Simulation summary

Task: estimate the r²SCAN result for CsIn3 (I-4m2) (at 300 K).
Answer: lattice thermal conductivity along the a axis within a single 100 nm grain 0.44 W/mK, grain-interior phonon thermal conductivity parallel to b at 100 nm grain size 0.44 W/mK and lattice thermal conductivity κL of an individual 100 nm crystallite along the c axis 0.43 W/mK

Task: estimate the r²SCAN result for Ba3Te4O11 (P-1) (300 K).
Answer: lattice thermal conductivity along the a axis within a single 100 nm grain 0.77 W/mK, grain-interior phonon thermal conductivity parallel to b at 100 nm grain size 0.61 W/mK and lattice thermal conductivity κL of an individual 100 nm crystallite along the c axis 0.64 W/mK

Task: estimate the r²SCAN result for CuSi2P3 (Imm2) (at 600 K).
Answer: lattice thermal conductivity along the a axis within a single 100 nm grain 8.8 W/mK, grain-interior phonon thermal conductivity parallel to b at 100 nm grain size 4.7 W/mK and lattice thermal conductivity κL of an individual 100 nm crystallite along the c axis 4.6 W/mK

Q: What does r²SCAN give for BaPt2S3 (P41212) (300 K)?
A: The lattice thermal conductivity along the a axis within a single 100 nm grain is 1.4 W/mK, the grain-interior phonon thermal conductivity parallel to b at 100 nm grain size is 1.4 W/mK and the lattice thermal conductivity κL of an individual 100 nm crystallite along the c axis is 0.96 W/mK.